Simulation summary

[RPBE] regular Zn–O bond near the interface between amorphous InGaZn₄O₇ and amorphous HfO₂ on top of it, 0.2 Å into the amorphous HfO2 from interface 1, total charge 0, reaction: among the atoms of Zn-O + HF, a step that breaks Zn-O, Zn-O, Hf-O, Hf-F, Hf-O, Hf-O, Hf-F, Hf-O and O-H and forms Ga-O, Hf-O, Hf-O, Hf-O, Hf-F, Hf-F and O-H (remark: one path at one site in one model; a more direct path may be much lower; not checked against measurements): TS energy referenced to the separated reactants, neutral site and gas-phase HF = 1.44 eV